Simulation summary

amorphous In-Zn oxide (In:Zn = 1:1), O atom (bonded to 4 In at 2.13 to 2.40 Å), defect-free, quenched sample 6 | DFT (r2SCAN) (remark: such values missed their lab check; a learned potential made the glass) | ¹⁷O QCC (C_Q) 2.31 MHz | asymmetry parameter of the nuclear quadrupole interaction 0.79